Simulation summary

TPSS predicts that rock-salt YbSe (+3% equibiaxial strain in (001), other strain components zero) (remark: 4f levels left out) has an energy relative to the unstrained structure of 19.08 meV atom⁻¹ and a mean in-plane stress σ$_∥$ (positive = tensile) of 4.095 GPa. GFN1-xTB (tight binding) predicts that WMoSe$_4$ (P$\bar{6}$m2) (+1.5% (0001) biaxial strain) has an energy relative to the unstrained structure of 4.767 meV atom⁻¹ and a mean in-plane stress σ$_∥$ (positive = tensile) of 2.539 GPa. DFT (PBEsol) gives CoNiTe$_2$ (P$\bar{3}$m1) (ε_[0001] = -2%, uniaxial) a calculated VBM–CBM gap of 0.00 eV. DFT (PBE) gives MoSn3S8 (R-3m) (remark: not the ground state) a mean atomic volume of 24.2 Å3/atom. DFT (PBEsol) predicts that wurtzite MgTe (P63mc) (remark: without LO-TO splitting) has a highest-frequency Γ mode without LO–TO splitting of 260 cm-1. SevenNet-l3i5 (machine-learned potential) gives In$_2$GaAl$_2$P$_5$ (R3m) an arithmetic mean of the Voigt and Reuss shear moduli of 36.10 GPa, an E$_{Hill}$ of 91.06 GPa, an elastic constant C$_{11}$ of 114.3 GPa, an elastic constant C$_{12}$ of 37.01 GPa, an elastic constant C$_{13}$ of 33.08 GPa and an elastic constant C$_{33}$ of 138.1 GPa. AM05 predicts that ScAlO$_3$ (R$\bar{3}$c) (remark: doubtful: the differences between the cells may be largely numerical noise or rounding) has an effective mass of electrons of 2.07 mₑ. r2SCAN meta-GGA gives CuO (P4$_2$/mmc) (+4.5% [110]/[001] shear strain) a calculated VBM–CBM gap of 0.00 eV. DFT (PBEsol) gives Sr$_3$Hf$_2$SnO$_9$ (P$\bar{3}$m1) (+1.6% (0001) biaxial strain) an a of 5.868 Å, a c of 6.985 Å, a crystal density of 7.037 g/cm³, a mean nearest-neighbour (NN) spacing of 2.219 Å, a shortest Hf–neighbor distance in the first coordination shell of 2.054 Å and a longest center-to-vertex distance in the Hf coordination polyhedron of 2.058 Å. PET-MAD-S 1.6 (machine-learned potential) gives PbGe7 (P3m1) an elastic constant C$_{44}$ of 26.24 GPa. DFT-LDA predicts that ScNiP (F-43m) has an arithmetic mean of the Voigt and Reuss shear moduli of 86.37 GPa, an E$_{Hill}$ of 219.4 GPa, an elastic constant C$_{11}$ of 266.0 GPa, an elastic constant C$_{12}$ of 105.8 GPa and an elastic constant C$_{44}$ of 90.83 GPa. DFT (PBEsol) gives In$_4$Al$_2$B$_2$Sb$_3$As$_5$ (C2) a mean atomic volume of 25.4 Å3/atom. WC predicts that InGaN$_2$ (P$\bar{4}$m2) has a Debye temperature (elastic) of 442.5 K. r2SCAN meta-GGA gives LiIrF$_6$ (R$\bar{3}$) a calculated VBM–CBM gap of 0.00 eV. optB88-vdW predicts that ZrMoSe$_3$Te (P3m1) (-0.8% (0001) biaxial strain) has a DOS near E$_F$ (about ±0.2 eV) of 0.423 states/eV per atom, an energy relative to the unstrained structure of 1.385 meV atom⁻¹ and a mean in-plane stress σ$_∥$ (positive = tensile) of -0.915 GPa. r2SCAN meta-GGA gives LaLuY2O6 (Pm) (-3% uniaxial strain along [010]) a mean atomic volume of 14.0 Å3/atom. MACE-MPA-0 (machine-learned potential) gives Mn$_2$FeSb (F$\bar{4}$3m) a mean atomic volume of 13.6 Å3/atom. PET-MAD-S 1.6 (machine-learned potential) gives Hg$_4$S$_3$Te (I$\bar{4}$2m) (+2.4% equibiaxial strain in (001), other strain components zero) an energy relative to the unstrained structure of 9.775 meV atom⁻¹ and a mean in-plane stress σ$_∥$ (positive = tensile) of 2.201 GPa. DFT (PBEsol) gives BaMoP2O8 (C2/m) a shortest P–neighbor distance in the first coordination shell of 1.520 Å and a longest center-to-vertex distance in the P coordination polyhedron of 1.562 Å. DFT (PBEsol) predicts that ScVSi2 (Pmc21) (+3% uniaxial strain along [001]) has a DOS near E$_F$ (about ±0.2 eV) of 0.400 states/eV per atom, an energy relative to the unstrained structure of 5.620 meV atom⁻¹ and a uniaxial normal stress (compression negative) of 3.948 GPa. DFT (PBEsol) gives CdGeH$_3$F$_3$ (Pmmm) a mean atomic volume of 14.4 Å3/atom. MACE-MPA-0 (machine-learned potential) predicts that CuGaS$_2$ (P3m1) has a min. optical phonon freq. at Γ (imag. as negative) of 67.00 cm-1. r2SCAN meta-GGA predicts that Zn3SSe2 (Cmc21) (-4.5% biaxial strain in the (100) plane) has a harmonic average of the effective mass of holes over crystal directions of 0.380 mₑ, an energy relative to the unstrained structure of 34.35 meV atom⁻¹ and a mean in-plane stress σ$_∥$ (positive = tensile) of -5.345 GPa. DFT (PBE) gives HfCd2 (P63/mmc) (-1% biaxial strain in the (0001) plane) a mean atomic volume of 20.9 Å3/atom.